Simulation summary

crystal	symmetry	case	functional	remark	calculated band gap E_g [eV]
Cu2 Lu1 O2 S2 Sc1	P4mm, #99	-	HSE	-	2.60
Au1 Ga2 Pd2	P4/mbm, #127	-	HSE	-	0.00
Br2 Cl4 Cs2 Te1	I4/mmm, #139	-	HSEsol	-	3.06
SrBiO2Br	P21/m	(010) surface, 6.4 Å film	HSE	doubtful: the cell's symmetry or starting geometry may have kept it from a lower structure	4.26
Cu1 Pd1 Sc1 Sn1	F4̄3m, #216	(110) surface plane, 9.1 Å slab	HSEsol	-	0.00
half-Heusler MgPdSb	-	(110) surface plane, 19.9 Å slab	HSE	-	0.00
Ti2W10Al3Cu	Fmm2	-	GGA-PBEsol	-	0.00
S1 Si1	Imma, #74	-	ωB97X	-	5.43